Simulation summary

amorphous phase of In-Ga-Zn-O with 2:1:3 cation stoichiometry, O atom (bonded to 1 In and 3 Zn; 3.36 Å from the defect) at an O vacancy (charge +2; the missing O was bonded to 3 In and 1 Zn; nearest metals In at 2.3 Å, In at 2.3 Å, In at 2.4 Å, Zn at 2.8 Å and Zn at 3.3 Å); LAK on r²SCAN geometries (remark: such values missed their lab check; a learned potential made the glass); ¹⁷O QCC (C_Q) -1.67 MHz
amorphous phase of In-Ga-Zn-O with 5:1:6 cation stoichiometry, H atom (neighbours Zn at 1.71 Å (which has 3 O), Zn at 1.73 Å (3 O), Zn at 2.08 Å (4 O); nearest O at 2.72 and 2.88 Å) at an O vacancy holding one H (charge -1; as H on metal; the missing O was bonded to 4 Zn; nearest metals Zn at 1.8 Å, Zn at 1.9 Å, Zn at 2.1 Å, Zn at 2.1 Å and Ga at 3.5 Å); r2SCAN (remark: such values missed their lab check, which had only other elements; a learned potential made the glass; it may ionize in a larger cell; metals trap two of the electrons, and in HSE06 such forms are almost never as stable as charge +1; the sign means little, as η is near 1); ²H NMR quadrupolar coupling parameter C_Q -0.041 MHz; EFG asymmetry parameter η 0.96
beta-silicon nitride, nearest-neighbor Ti_Si–C_Si pair, charge -3, spin 1/2, about C1 symmetry, nucleus: Si with 4 N at 1.67 to 1.76 Å, 3.32 Å from the atom with the most spin; r²SCAN on HSE06 geometries (remark: the isotropic part lacks core polarization); isotropic ²⁹Si hyperfine parameter A_iso -28.4 MHz; ²⁹Si dipolar hyperfine coupling T (A∥ = a_iso + 2T) -1.49 MHz
wurtzite AlN (space group P63mc), S on N's site next to Zr on Al's site, charge -1, spin 1/2, about C1 symmetry, nucleus: Al with 4 N at 1.83 to 1.91 Å, 3.12 Å from the atom with the most spin; DD-PBE0 on HSE06 geometries (remark: the ground state is unsure; the isotropic part lacks core polarization); isotropic ²⁷Al HFCC 9.51 MHz; ²⁷Al anisotropic hyperfine constant b (A∥ = a + 2b) 1.02 MHz
A-type lanthanum(III) oxide, Ni_La, N↑ − N↓ equivalent to 1 μB at q = -2 and 0 μB at q = -3; HSE06 (remark: it has rearranged away from the named sites); total mass-weighted distortion ΔQ (-2/-3) 5.40 amu^½ Å; maximum atomic displacement between charge states -2 and -3 0.52 Å
rhombohedral lanthanum aluminum oxide (space group R-3c, rhombohedral), Nb_Al; r2SCAN; Q_Bader(Nb), q = +2 2.84 e; Q_Bader(Nb), q = +1 2.48 e; Q_Bader(Nb), q = 0 2.12 e; Q_Bader(Nb), q = -1 1.78 e
pristine β-Ga2O3(010), surface Ga atom (bonded to H and 3 O; 0.2 Å below the adsorbate-free surface's top heavy atom) beside reacted SiHMe3 (split into C3H9Si (on O) and H (on Ga)), coverage = 0.73/nm2; r²SCAN+rVV10 (remark: the surface is metastable, as it has a lower form; other products may be lower); Ga–H bond length 1.53 Å; shortest Ga–O bond length 1.79 Å; longest Ga–O bond length 2.02 Å
HfO2 (space group Pca21), Sc on Hf's site next to interstitial H, in its lowest form at each charge; HSE06 (remark: not checked against measurements); ΔE_form at ε_vol = -1.5% (hydrostatic), q = -2, EF at VBM 96 meV; ΔE_form at ε_vol = +1.5% (hydrostatic), q = -2, EF at VBM -90 meV; change in defect formation energy at -2% biaxial strain in the (001) plane for charge state -2, with the Fermi level at the VBM -26 meV; change in defect formation energy at +2% biaxial strain in the (001) plane for charge state -2, with the Fermi level at the VBM -74 meV; strain-induced shift in formation energy for charge state q = -2 with EF at the valence band maximum, uniaxial stress along [100], ε = -1% -54 meV; strain-induced shift in formation energy for charge state q = -2 with EF at the valence band maximum, uniaxial stress along [100], ε = +1% 46 meV
h-boron nitride (space group P63/mmc, hexagonal), nearest-neighbor Si_B–Si_B pair, at the measured lattice, charge +1, spin 1/2, about C1 symmetry, nucleus: B with 3 N at 1.43 to 1.46 Å, 2.63 Å from the atom with the most spin; PBEsol on HSE06 geometries; a_iso(¹¹B) -1.32 MHz; ¹¹B anisotropic hyperfine constant b (A∥ = a + 2b) 0.53 MHz; CQ(¹¹B) 3.40 MHz; Voronoi atomic spin population ρ 0.007 electrons
cobalt disilicide (space group Fm-3m, cubic), randomly distributed Sn_Si substitutional defects, c = 2.9/100 per lattice site, or 4% relative to Si sites only; r²SCAN on PBEsol geometries; density of states at the Fermi level 0.31 states/(eV atom)
HF-mediated Si–N bond cleavage in the Si(OH)3-NH2 cluster model of SiN_x in water, associative pathway, 2 additional explicit waters, etchant concentration 1 mol/L; ωB97M-V/C-PCM//B3LYP-D4 (remark: this method missed its lab check; ωB97M-V's Si-N barriers are far below those from measured etch rates); largest free energy barrier at 25 °C measured from the reactants or any preceding minimum 23.1 kJ/mol; log10(k_Eyring/s⁻¹) per bond at 25 °C with 1 mol/L etchant 8.7
sinoite (disilicon dinitride oxide), nearest-neighbor Al_Si–Al_Si pair, charge -1, spin 1/2, about C1 symmetry, nucleus: Al with 1 O at 1.70 Å and 3 N at 1.81 to 1.88 Å, part of the defect, 1.88 Å from the atom with the most spin; HSE06; ²⁷Al CQ 9.18 MHz; EFG asymmetry parameter η 0.26; Voronoi atomic spin population ρ -0.001 electrons; s-orbital spin population in the atom's PAW sphere -0.003 electrons; PAW-sphere p spin population of the atom -0.005 electrons; d contribution to the site's PAW-sphere spin magnetisation 0.002 electrons
excess bromine atom in a-TiSi, in one cell, at the most stable site, with nearby atoms Ti 2.53, Ti 2.56, Ti 2.56, Ti 2.62, Ti 2.70, Ti 2.71, Ti 3.23 Å away, without zero-point energy; RPBE on rescaled r²SCAN geometries (remark: not checked against measurements; a site's energy may be too low, if the glass itself settled; a most stable site has a host atom moved to another place, and a lower one may have been missed; a learned potential made the glass); solution energy per atom at the most stable site relative to Br2 gas 0.57 eV
1H-WS2 monolayer (free-standing) with two nearest-possible S vacancies on opposite faces, plus one H atom, TS geometry for crossing the membrane; HSE06-D3(BJ) on r²SCAN+rVV10 geometries; total magnetic moment μ_tot (spin contribution) 1 μB; computed occupied–unoccupied gap at the Brillouin-zone centre (79-atom periodic sheet) 0.91 eV
pristine (111) facet of Pt, ordered monolayer of the carboxylic acid C7H6O2 (R-COOH → RCOO* + ½ H2, R = phenyl), grafting density 3.75 molecules/nm², 1 per simulation cell; rev-vdW-DF2 (remark: not checked against measurements); ΔE_rxn per molecule (vs uncoated surface + gas, negative if favourable) -0.51 eV; monolayer formation energy per unit area from the uncoated surface and the gas (negative if favourable) -1.9 eV/nm²; bare-substrate work function 5.98 eV
HCOOH* → HCOO* + H* on Mo(110) already carrying 4.5 × 10¹⁴ N(CH3)2/cm², 1.12 nm² surface supercell; rev-vdW-DF2 (remark: this method missed its lab check on clean surfaces' barriers; the layer rearranges into a higher form than its reference, and a lower one may exist; an adsorbed state may be short-lived; the barrier may be too high, as the path starts above the reactants' lowest state); Ea,rev (from separately adsorbed products) 1.60 eV
Ag (space group Fm-3m), Ca on Ag's site at the coherent twin boundary on (111); RPBE on rescaled r²SCAN geometries (VASP) (remark: not checked against measurements); E_seg at the site nearest the fault plane, negative for binding -0.017 eV
amorphous phase of In-Ga-Zn-O with 4:1:1 cation stoichiometry, O atom (neighbours Ga at 1.80 Å (which has 4 O), In at 2.08 Å (5 O), In at 2.11 Å (6 O)), pristine, quenched model 5, 1 eV broadening, energies calibrated against the measured ZnO peak; r²SCAN with half a core hole (remark: such values missed their lab check; a learned potential made the glass); O K-edge absorption onset at a cross section of 0.25 Mb 532.14 eV; E_centroid (O K-edge XAS, 528–548 eV) 538.71 eV; 1st peak energy in O K-XANES (of 2 peaks) 534.8 eV; E_peak (O K-edge XAS, 2nd of 2 peaks) 539.0 eV
gas-phase ligand exchange between Sn(CH3)3Cl and Al(CH3)3 to form Sn(CH3)4 and Al(CH3)2Cl; CCSD(T)//ωB97X-D3(BJ) (remark: not checked against measurements); reaction enthalpy ΔHr (298 K) -49.3 kJ/mol
(111) surface of silicon with every outermost atom terminated by a single hydrogen atom, etch step (*Si)3SiI + HI(g) → (*Si)2SiI2 + *SiH (HI breaking the Si-Si back bond), 1.15 nm² supercell; r²SCAN+rVV10; ZPE correction to the activation energy from the adsorbed state -0.01 eV; ZPE(TS) − ZPE(separated reactants) 0.01 eV; zero-point energy term in the adsorption energy of the pre-reaction complex 0.02 eV; zero-point energy difference, product minus isolated reactants 0.07 eV
amorphous Ga-Zn oxide (Ga:Zn = 1:2), O atom (neighbours Ga at 1.84 Å (which has 4 O), Zn at 1.89 Å (4 O), Ga at 1.90 Å (4 O); 2.04 Å from the defect) at an O vacancy (charge +2; the missing O was bonded to 1 Ga and 2 Zn; nearest metals Zn at 1.9 Å, Ga at 2.2 Å, Zn at 2.6 Å, Ga at 3.2 Å and Ga at 3.9 Å); r²SCAN with half a core hole (remark: such values missed their lab check; a learned potential made the glass; includes a lasting rearrangement of the glass); E_onset(with defect) − E_onset(without defect) for the same atom's O K-edge absorption 0.79 eV; O K-edge XAS spectral centroid relative to that of the same atom in the absence of the defect 0.10 eV
AlH(CH3)2 adsorbed on the CH3-precovered Al-terminated Al3Ta(110) surface (8.6 CH3/nm²), 1.4 nm² surface supercell; rev-vdW-DF2 (remark: an adsorbed state may be short-lived; the layer has a lower arrangement that the search missed); adsorbate-induced work function change 0.29 eV; highest harmonic vibrational frequency of the adsorbate 3000 cm-1
amorphous phase of In-Ga-Zn-O with 2:3:1 cation stoichiometry, In atom (bonded to 5 O; 3.10 Å from the defect) at interstitial H (charge +1; as a hydroxyl; nearest metals Ga at 2.5 Å, In at 2.6 Å, In at 2.8 Å, In at 2.8 Å and In at 3.1 Å); r2SCAN (remark: such values missed their lab check, which had only other elements; a learned potential made the glass); ¹¹⁵In NMR quadrupolar coupling parameter C_Q -194 MHz; EFG asymmetry parameter η 0.26
the reaction Ni(tmeda)(CH3)Cl* → Ni(tmeda)Cl* + CH3* on Al-terminated Ni2Al3(10-11), tmeda: tetramethylethylenediamine; r²SCAN+rVV10//rev-vdW-DF2 (remark: this method puts whole depositions too far uphill; a bond is so stretched that an adsorbate may be little more than its pieces); reaction energy for separately adsorbed reactants and products -0.84 eV